DFT results

At the r2SCAN level, AuAgPd2In in R3m shows a mass density of 12.10 g cm⁻³, an average distance from each atom to its closest neighbor of 2.786 Å, an a-axis length of 2.981 Å, a cell parameter along the c axis of 33.84 Å and an average Pd-site bond length (12 nearest neighbors) of 2.890 Å.

At the r2SCAN level, MoFe$_{3}$B$_{4}$ in Cc, no. 9 shows a mass density of 7.169 g cm⁻³, an average distance from each atom to its closest neighbor of 1.978 Å, an a-axis length of 5.940 Å, a unit cell dimension b of 11.24 Å, a cell parameter along the c axis of 5.163 Å and a conventional unit cell angle β of 124.5 degrees.